K3Mg2VF9 (P-3m1) by r²SCAN+SOC -> magnetic anisotropy constant K -0.0089 MJ/m³, magnetic anisotropy ΔE -0.011 meV per magnetic atom
Hf2CoAl3 (P63/mmc) by r²SCAN+SOC -> magnetic anisotropy constant K -1.03 MJ/m³, magnetic anisotropy ΔE -0.62 meV per magnetic atom
Y4Hf3O12 (P-1), O self-interstitial (O_i), in the growth that favours it most by r²SCAN with HSE06 band edges -> midgap formation energy -0.48 eV
Hg2CdTe3 (Cc) by r²SCAN+rVV10 -> √⟨u²⟩ per Cartesian component for Hg at 298 K 0.207 Å, √⟨u²⟩ per Cartesian component for Cd at 298 K 0.170 Å, √⟨u²⟩ per Cartesian component for Te at 298 K 0.153 Å
SrVN2 (P21/c) by r²SCAN shifted to the HSE06 gap -> direct-transition absorption coefficient α(589 nm) 25 per μm
Y4Co2Zn3 (P2/m) by r²SCAN -> mean atomic spin moment of cobalt including its induced spin density 0.69 μ_B
O1-NiO2 (P-3m1) by r²SCAN+U+rVV10 -> u_rms of Ni along c at 298 K 0.088 Å, u_rms,⊥c(Ni, 298 K) 0.050 Å, u_rms of O along c at 298 K 0.093 Å, u_rms,⊥c(O, 298 K) 0.066 Å
FeNi14Ge (Amm2) by r²SCAN+SOC -> magnetic anisotropy constant K 0.19 MJ/m³, magnetic anisotropy ΔE 0.013 meV per magnetic atom, μ₀H_K 0.57 T, dimensionless magnetic hardness (κ) 0.58, theoretical maximum energy product 139 kJ/m³